Computed values

| formula | symmetry | functional | energy of mixing from AgZnGaTe3 and AgZnAlTe3 in the Cm structure [meV/atom] |
|---|---|---|---|
| ordered AgZnAl₀.₅Ga₀.₅Te₃ | P1 | DFT (LDA) | 0.166 |